(011) orthorhombic PtSi surface, sites: 1
functional: RPA, on RPBE's structures
hydrogen adsorption energy in the random phase approximation: -0.72 eV

Pd4GeSb [Pnma], (001) surface, sites: 1
functional: RPA, on RPBE's structures
hydrogen adsorption energy in the random phase approximation: -0.31 eV
sulfur adsorption energy in the random phase approximation: -1.26 eV
E_ads(H) − E_ads(S) (RPA): 0.94 eV